Simulation summary

PET-OMAD-S (machine-learned potential) predicts that tetragonal Pd1 Pt1 S2 [I4₁22, no. 98] has a bulk modulus K of 118 GPa.

MS2 predicts that LaYInZn [F-43m] has an atomic volume of 26.3 Å3/atom.